HSE06 run on Ruddlesden–Popper NaSmTiO4 in P4/nmm finished: high-frequency dielectric constant = 3.89, n = 1.97, double refraction = 0.062, sub-bandgap reflectance = 0.107, electronic dipole polarizability = 10.4 Å³ per formula unit
r2SCAN run on hexagonal vanadium monoselenide in P6_3/mmc finished: vibrational free energy at 50 K = 33 meV/atom, vibrational free energy at 100 K = 30 meV/atom, vibrational free energy at 200 K = 13 meV/atom, vibrational free energy at 298 K = -14 meV/atom, vibrational free energy at 600 K = -141 meV/atom, vibrational free energy at 1000 K = -368 meV/atom